r2SCAN run on TiTa2C3 (space group Immm), dilute S solute finished: heat of solution of S = 0.24 eV, heat of solution of S at saturation = 2.22 eV, change of volume by one atom of S = 9.8 Å³